First-principles data

DFT-PBE run on ordered K0.5Li0.5Ti2O4 (F-43m), neutral vacancy on the O sublattice (4-fold site), pure-element reservoirs, 28-atom supercell finished: formation energy = 5.84 eV
revPBE run on NaBiSSe (11-20) (R3m), d_slab = 4.1 Å finished: electron affinity = 2.67 eV
MACE-MPA-0 (machine-learned potential) run on CrNbO4 (I41md), (110) surface, 9.4 Å film finished: surface energy = 1.08 J/m2
DFT-PBEsol run on ordered In0.5Al0.5As0.5Sb0.5 (11-20) (P3m1), d_slab = 13.0 Å finished: surface energy = 0.51 J/m2
DFT-PBE run on ZrTaCN (R3m), Nb incorporated on the Ta sublattice, 25% Nb doping, +4.5% biaxial strain in the (0001) plane finished: lattice constant a = 3.353 Å, lattice constant c = 15.29 Å, mean distance from the doped site to its 6 nearest neighbours = 2.305 Å, change in volume per atom = 0.089 %
DFT-PBEsol run on SrEuSi3Ge (Imm2) finished: density of states within about 0.4 eV of the Fermi level = 1.083 states/eV per atom, spin polarisation near the Fermi level = 74.17 %, largest spin moment on one atom = 6.488 μB, energy of mixing from SrEuGe4 and SrEuSi4 in the I-4m2 structure = 12.49 meV/atom
PBE+D3(BJ) run on Sb2SeTe2 (R3m), sheet, 1 layer finished: cleavage energy = 0.48 J/m2
DFT-PBE run on Ni2In3 (10-10) (P-3m1), d_slab = 3.8 Å finished: work function = 4.13 eV